| Compound | Space group | Method | Remark | ΔH_f [eV atom⁻¹] |
|---|---|---|---|---|
| HfSi7 (hafnium silicide) | Fm-3m, cubic | LDA | - | 0.12 |
| intermetallic TaTi4Al5 | P4/mmm, tetragonal | mBEEF | doubtful: it includes the strain energy of another functional's geometry | -0.41 |
| LuSeH | P-6m2, hexagonal | LDA | - | -1.51 |
| intermetallic HfRh2Cu | Fm-3m, cubic | LDA | - | -0.63 |
| InGaS2Te | Cc, monoclinic | AM05 | - | -0.52 |
| YLu2TaO7 (yttrium lutetium tantalum oxide) | Cmcm, orthorhombic | HSE06 | - | -3.53 |
| Ti3VC2 (titanium vanadium carbide) | R-3m, rhombohedral | MACE-MPA-0 (machine-learned potential) | - | -0.62 |
| RbScTe2 (rubidium scandium telluride) | P6_3/mmc, hexagonal | HSE06 | - | -1.44 |
| Pt2AsP3 | P2_1, monoclinic | HSE06 | - | -0.79 |
| CrIrTe | Cmcm | vdW-DF2 | - | -0.21 |
| Rb3KS2 | P-4m2 | SevenNet-l3i5+D3(BJ) (machine-learned potential) | - | -1.14 |
| CsRb3O4 (cesium rubidium oxide) | C2, monoclinic | PBEsol | - | -1.06 |
| Mg2ZnN2 (magnesium zinc nitride) | I4/mmm, tetragonal | PBEsol | - | -0.55 |
| Sn4S5Se3 | P3m1, trigonal | BEEF-vdW | doubtful: it relaxed to a cell whose proportions differ from the given one's by over 8% | -0.39 |
| Al2Si | P4/nmm | PBEsol | - | 0.11 |
| ZnSc4As4S | R3m | AM05 | doubtful: it includes the strain energy of another functional's geometry | -0.76 |
| Zr2WN (zirconium tungsten nitride) | P6_3/mmc, hexagonal | HSE06 | - | -0.62 |
| LISe (LiInSe2) | R-3m, rhombohedral | LAK | - | -0.95 |
| CdCu2SiSe4 | I-42m, tetragonal | HSE06 | - | -0.53 |
| RbLi2BN2 | I4/mmm, tetragonal | RPA@r2SCAN | - | -0.78 |
| scheelite-type zirconium germanate | - | HSE06 | doubtful: it includes the strain energy of another functional's geometry | -2.72 |
| PdCo3Si4 (palladium cobalt silicide) | R3, rhombohedral | PBEsol | - | -0.61 |
| Ir2PtCuAl4 | C222 | PBEsol | - | -0.78 |
| KAl2NbO6 (potassium aluminum niobium oxide) | R3, rhombohedral | LDA | doubtful: it includes the strain energy of another functional's geometry | -2.95 |